DFT results

Within PBE+rVV10L, P substituting for C (site 2 of 5) in TiSi4C5 (space group R3m) (1 in 20) (remark: doubtful: it includes the strain energy of another functional's geometry) is found to have a substitution energy E_sub of 1.37 eV.